Computed values

wurtzite MgTe in P63mc, F on Te's site, in the growth that favours it most by r²SCAN+rVV10 with HSE06 band edges (remark: further charges may be stable) => defect formation enthalpy with the Fermi energy at midgap 1.45 eV
inverse spinel CuGa2O4 in Imma, (100) surface, ending in half a plane of CuO2 over Ga2O2, from the bulk band edges by HSE06 hybrid DFT => valence band maximum below the vacuum level 7.64 eV
monoclinic Hg$_{2}$Te$_{3}$Zn in Cc, Dy dopant on a Hg site (Dy$_{\mathrm{Hg}}$), site at 0 0.08 0, multiplicity 4, Wyckoff letter a by r²SCAN+rVV10 with HSE06 band edges (remark: 4f levels left out) => (+/0) level relative to the valence band maximum 0.66 eV, (+/0) level's depth below the conduction band minimum 0.00 eV
(001)-oriented orthorhombic Pd$_{3}$S surface in Cmcm, terminated by half a layer of Pd over Pd$_{2}$S by r2SCAN meta-GGA => mean tensile surface stress (τ$_{11}$ + τ$_{22}$)/2 0.8 N/m